First-principles data

NiO (space group Fm-3m), (001) surface, 6.3 Å film | vdW-DF-cx (remark: not the ground state; doubtful: it includes the strain energy of another functional's geometry) | γ_surf 1.14 J m-2
rocksalt lead selenide (space group Fm-3m), (0 0 1) facet, t_film = 18.5 Å | revPBE (remark: doubtful: it includes the strain energy of another functional's geometry) | γ_surf 0.11 J m-2
RuPdZnPb (space group P4mm), (110) surface, 11.4 Å film | MACE-MPA-0 (machine-learned potential) | γ_surf 0.72 J m-2
Li2PdGa intermetallic (space group F-43m), (1 1 0) facet, t_film = 10.6 Å | DFT-PBEsol | γ_surf 1.02 J m-2